Simulation summary

Formula & Symmetry & System & Functional & Remark & Result \\
\hline
cubic diamond (C) & - & tin at a substitutional site neighboring a hydrogen interstitial (Sn$_\text{C}$–H$_\text{i}$), in its lowest form at each charge & HSE06 & the pair may not be bound & formation enthalpy change ΔH$_{f}$ of the defect (q = -1, E$_{F}$ = E$_{VBM}$) at -1.5% hydrostatic volumetric strain 959 meV; formation enthalpy change ΔH$_{f}$ of the defect (q = -1, E$_{F}$ = E$_{VBM}$) at +1.5% hydrostatic volumetric strain -938 meV; E$_{f}$(ε) − E$_{f}$(0) for charge state q = -1 with E$_{F}$ at the VBM, biaxial strain ε = -2% in the (001) plane, most favorable orientation 1636 meV; E$_{f}$(ε) − E$_{f}$(0) for charge state q = -1 with E$_{F}$ at the VBM, biaxial strain ε = +2% in the (001) plane, most favorable orientation -2665 meV; ΔE$_{form}$ (-1% strain, uniaxial stress ∥ [110], q = -1, E$_{F}$ at VBM, most stable orientation) 360 meV; ΔE$_{form}$ (+1% strain, uniaxial stress ∥ [110], q = -1, E$_{F}$ at VBM, most stable orientation) -810 meV \\
rutile SnO$_{2}$ & - & aluminum at the tin position neighboring aluminum at the tin position (Al$_\text{Sn}$–Al$_\text{Sn}$), in its lowest form at each charge & HSE06 & the supercell may bias an open shell's anisotropy; not checked against measurements & formation enthalpy change ΔH$_{f}$ of the defect (q = -1, E$_{F}$ = E$_{VBM}$) at -1.5% hydrostatic volumetric strain -282 meV; formation enthalpy change ΔH$_{f}$ of the defect (q = -1, E$_{F}$ = E$_{VBM}$) at +1.5% hydrostatic volumetric strain 259 meV; strain-induced shift in formation energy under -2% in-plane biaxial strain on (001), q = -1, E$_{F}$ = E$_{VBM}$ -351 meV; strain-induced shift in formation energy under +2% in-plane biaxial strain on (001), q = -1, E$_{F}$ = E$_{VBM}$ 226 meV; ΔE$_{form}$ (-1% strain, uniaxial stress ∥ [100], q = -1, E$_{F}$ at VBM, most stable orientation) -29 meV; ΔE$_{form}$ (+1% strain, uniaxial stress ∥ [100], q = -1, E$_{F}$ at VBM, most stable orientation) 33 meV \\
HfZrO4 & Pc & La on Hf's site next to Mg on Hf's site, an ordered alloy, in its lowest form at each charge & HSE06 & the pair may not be bound; not checked against measurements & formation enthalpy change ΔH$_{f}$ of the defect (q = -3, E$_{F}$ = E$_{VBM}$) at -1.5% hydrostatic volumetric strain 337 meV; formation enthalpy change ΔH$_{f}$ of the defect (q = -3, E$_{F}$ = E$_{VBM}$) at +1.5% hydrostatic volumetric strain -325 meV; strain-induced shift in formation energy under -2% in-plane biaxial strain on (001), q = -3, E$_{F}$ = E$_{VBM}$ 488 meV; strain-induced shift in formation energy under +2% in-plane biaxial strain on (001), q = -3, E$_{F}$ = E$_{VBM}$ -509 meV; formation energy change ΔE$_{form}$ at the VBM for defect charge -3 (uniaxial stress ∥ [100], -1% strain) 1 meV; formation energy change ΔE$_{form}$ at the VBM for defect charge -3 (uniaxial stress ∥ [100], +1% strain) -9 meV \\
4H-SiC & - & antisite carbon on the silicon sublattice neighboring scandium at the silicon position (C$_\text{Si}$–Sc$_\text{Si}$), in its lowest form at each charge & HSE06 & not checked against measurements & ΔE$_{f}$ (q = 0) at a hydrostatic volume change ΔV/V$_{0}$ = -1.5% 91 meV; ΔE$_{f}$ (q = 0) at a hydrostatic volume change ΔV/V$_{0}$ = +1.5% -95 meV; formation enthalpy change of the defect in charge state 0 with -2% equibiaxial strain in the (001) plane 367 meV; formation enthalpy change of the defect in charge state 0 with +2% equibiaxial strain in the (001) plane -481 meV; ΔE$_{form}$ (-1% strain, uniaxial stress ∥ [100], q = 0, most stable orientation) -22 meV; ΔE$_{form}$ (+1% strain, uniaxial stress ∥ [100], q = 0, most stable orientation) -147 meV \\